First-principles data

Formula, Case, Method, Remark, Result
reaction Al(CH3)* → Al* + CH3* on Al-terminated γ-TiAl(110) precovered with 15.3 Al per nm², 1.37 nm² cell, harmonic transition-state theory on RPBE//rev-vdW-DF2, -, "log10 of the forward rate constant in s⁻¹ (200 °C) 4.7; log10 of the forward rate constant in s⁻¹ (300 °C) 6.0; log10 of the forward rate constant in s⁻¹ (400 °C) 7.0; log10 of the backward rate constant in s⁻¹ (300 °C, per site at unit coverages) 5.7"
bond cleavage in adsorbed SiBrCl yielding SiBr* + Cl* on the Mo/Si termination of tetragonal MoSi2(110), -, harmonic transition-state theory on RPBE//rev-vdW-DF2, the saddle is mainly another motion than the bond's breaking, "log10 of the forward rate constant in s⁻¹ (200 °C) 8.1; log10 of the forward rate constant in s⁻¹ (300 °C) 8.9; log10 of the forward rate constant in s⁻¹ (400 °C) 9.4; log10 of the backward rate constant in s⁻¹ (300 °C, per site at unit coverages) 7.3"
reaction Ru(Me-amd)2(CO)2* → Ru(Me-amd)2(CO)* + CO* on Ru(10-15) precovered with 5.9 CH3 per nm², "1.69 nm² cell, Me-amd: N,N'-dimethylacetamidinate", harmonic transition-state theory on rev-vdW-DF2, "this method missed its lab check on clean surfaces' barriers; the layer rearranges into a higher form than its reference, and a lower one may exist; the saddle has no imaginary mode on a rigid slab; the search may have missed a lower arrangement of the layer; may be too fast, as any rise to the separated fragments isn't counted", log10 of the forward rate constant in s⁻¹ (200 °C) 8.4; log10 of the forward rate constant in s⁻¹ (300 °C) 9.2; log10 of the forward rate constant in s⁻¹ (400 °C) 9.8
surface reaction Al(CH3)2Cl* → Al(CH3)2* + Cl* over NiAl(110) (Al/Ni termination) at an iPr-dad coverage of 1.2 per nm², "1.64 nm² cell, iPr-dad: 1,4-diisopropyl-1,4-diazabutadiene", harmonic transition-state theory on rev-vdW-DF2, "this method missed its lab check on clean surfaces' barriers; the saddle has no imaginary mode on a rigid slab; may be too fast, as any rise to the separated fragments isn't counted", "log10 of the forward rate constant in s⁻¹ (200 °C) 11.2; log10 of the forward rate constant in s⁻¹ (300 °C) 11.5; log10 of the forward rate constant in s⁻¹ (400 °C) 11.8; log10 of the reaction probability per collision from the gas (300 °C, if the layer doesn't block it) 0.0"
dissociation of adsorbed Hf(N(CH3)2)3 into adsorbed Hf(N(CH3)2)2 and N(CH3)2 on Hf/N-terminated HfN(100), -, harmonic transition-state theory on optB88-vdW//rev-vdW-DF2, the same calculation in rev-vdW-DF2 missed its lab check on barriers, "log10 of the forward rate constant in s⁻¹ (200 °C) 2.2; log10 of the forward rate constant in s⁻¹ (300 °C) 4.2; log10 of the forward rate constant in s⁻¹ (400 °C) 5.5; log10 of the backward rate constant in s⁻¹ (300 °C, per site at unit coverages) 3.6"
reaction Ti(N(CH3)2)* + H* → Ti* + HN(CH3)2* on Si/Ti-terminated Ti5Si3(0001), -, harmonic transition-state theory on RPBE//rev-vdW-DF2, "the program warned about an electronic state; the saddle is only one stage's, and another may be higher; DFT didn't follow the whole path", "log10 of the forward rate constant in s⁻¹ (200 °C, per site at unit coverages) -6.7; log10 of the forward rate constant in s⁻¹ (300 °C, per site at unit coverages) -3.1; log10 of the forward rate constant in s⁻¹ (400 °C, per site at unit coverages) -0.6; log10 of the backward rate constant in s⁻¹ (300 °C, per site at unit coverages) 8.3"
conversion of adsorbed N2H4 to 2 NH2 adsorbates on acac/Ir(111) at a surface ligand density of 3.1 nm⁻², "1.61 nm² cell, acac: acetylacetonate", harmonic transition-state theory on optB88-vdW//rev-vdW-DF2, "the same calculation in rev-vdW-DF2 missed its lab check on clean surfaces' barriers; the layer rearranges into a higher form than its reference, and a lower one may exist; the layer has a lower arrangement that the search missed; the search may have missed a lower arrangement of the layer", log10 of the forward rate constant in s⁻¹ (200 °C) 8.0; log10 of the forward rate constant in s⁻¹ (300 °C) 8.9; log10 of the forward rate constant in s⁻¹ (400 °C) 9.7
reaction Rh(MeCp)(chd)* + H* → Rh(chd)* + MeCpH* on Rh(211), "MeCpH: 1-methylcyclopentadiene, chd: 1,3-cyclohexadiene", harmonic transition-state theory on RPBE//rev-vdW-DF2, "an adsorbate's ring lies on the surface, and has nearly left its metal; the saddle is only one stage's, and another may be higher; a lower path, on which other bonds change too, may exist; DFT didn't follow the whole path", "log10 of the forward rate constant in s⁻¹ (200 °C, per site at unit coverages) 1.9; log10 of the forward rate constant in s⁻¹ (300 °C, per site at unit coverages) 3.8; log10 of the forward rate constant in s⁻¹ (400 °C, per site at unit coverages) 5.2"
"step ZrF2* + H* → ZrF* + HF* on ZrSi2(021) in the setting with c < a < b, Si-terminated", -, harmonic transition-state theory on rev-vdW-DF2, "this method missed its lab check on barriers; the saddle is only one stage's, and another may be higher; DFT didn't follow the whole path", "log10 of the forward rate constant in s⁻¹ (200 °C, per site at unit coverages) -8.7; log10 of the forward rate constant in s⁻¹ (300 °C, per site at unit coverages) -4.6; log10 of the forward rate constant in s⁻¹ (400 °C, per site at unit coverages) -1.8; log10 of the backward rate constant in s⁻¹ (300 °C, per site at unit coverages) 11.2"
CHCC_ads → CCC_ads + H_ads on silicon-terminated Mo5Si3(110), -, harmonic transition-state theory on optB88-vdW//rev-vdW-DF2, the same calculation in rev-vdW-DF2 missed its lab check on barriers, "log10 of the forward rate constant in s⁻¹ (200 °C) 2.3; log10 of the forward rate constant in s⁻¹ (300 °C) 4.2; log10 of the forward rate constant in s⁻¹ (400 °C) 5.5; log10 of the backward rate constant in s⁻¹ (300 °C, per site at unit coverages) 2.9"
the reaction Pt(CH3)3(Cp)* + H* → Pt(CH3)2(Cp)* + CH4* on Pt(111), -, harmonic transition-state theory on optB88-vdW//rev-vdW-DF2, the same calculation in rev-vdW-DF2 missed its lab check on barriers, "log10 of the forward rate constant in s⁻¹ (200 °C, per site at unit coverages) -0.9; log10 of the forward rate constant in s⁻¹ (300 °C, per site at unit coverages) 1.6; log10 of the forward rate constant in s⁻¹ (400 °C, per site at unit coverages) 3.3"
elementary step *CoO(Me-amd) → *CoO + *Me-amd on Co(0001), "Me-amd: N,N'-dimethylacetamidinate", harmonic transition-state theory on optB88-vdW//rev-vdW-DF2, the same calculation in rev-vdW-DF2 missed its lab check on barriers; the saddle has no imaginary mode on a rigid slab, "log10 of the forward rate constant in s⁻¹ (200 °C) 4.0; log10 of the forward rate constant in s⁻¹ (300 °C) 5.4; log10 of the forward rate constant in s⁻¹ (400 °C) 6.4; log10 of the backward rate constant in s⁻¹ (300 °C, per site at unit coverages) 8.9"